First-principles data

We ran transition-state theory on optB88-vdW//r2SCAN+rVV10 (no better than guessing on published processes) on the initial uptake of dichlorobis(cyclopentadienyl)hafnium after the inhibitor acetylacetone (enol) (100 Pa; a layer with a one-molecule gap in each cell wherever it stays) on clean Cu(111) vs. amorphous SiO2 with 4.1 OH/nm² (precursor partial pressure 10 Pa) (remark: r2SCAN+rVV10 missed its lab check on sticking probabilities; first steps on ideal surfaces, not a film's selectivity; one patch of a glass that a learned potential made; the limits are for a further step that takes 1 s or no time; the reference surface relaxed to a lower form; the slab has a lower form; this approach missed its lab check on selectivity; uptake on Cu(111) is rough; uptake on SiO2 may be too low) and found that its lower limit of log10 of the uptake rate on Cu(111) over that on SiO2 (150 °C) is -9.2, its lower limit of log10 of the uptake rate on Cu(111) over that on SiO2 (250 °C) is -8.5, its lower limit of log10 of the uptake rate on Cu(111) over that on SiO2 (350 °C) is -7.0, its upper limit of log10 of the uptake rate on Cu(111) over that on SiO2 (150 °C) is -0.9, its upper limit of log10 of the uptake rate on Cu(111) over that on SiO2 (250 °C) is -0.4 and its upper limit of log10 of the uptake rate on Cu(111) over that on SiO2 (350 °C) is 0.0.